First-principles data

Task: estimate the HSE06 result for La2AgZn4Ge3 (P-4m2).
Answer: density of states within about 0.4 eV of the Fermi energy 0.211 states/eV per atom

Q: What does rVV10 give for a neutral selenium vacancy (site 1 of 4) in ordered PtS0.5SeTe0.5 (Pm) (supercell of 24 atoms)?
A: The density of states within about 0.4 eV of the Fermi energy is 0.362 states/eV per atom.

Q: What does HSE06 give for a chromium atom occupying a manganese lattice site in MnGa4 (R-3m) (1/6 substitution)?
A: The density of states within about 0.4 eV of the Fermi energy is 0.206 states/eV per atom, the spin polarisation of the electronic states near the Fermi level is 1.82 %, the cell spin magnetic moment is 0.154 μB and the largest local magnetic moment (spin contribution) is 2.593 μB.

Task: estimate the r2SCAN+SOC result for Ga substituting for Sn (8-fold site) in BaPtSn3 (I4mm) (1 in 15).
Answer: density of states within about 0.4 eV of the Fermi energy 0.332 states/eV per atom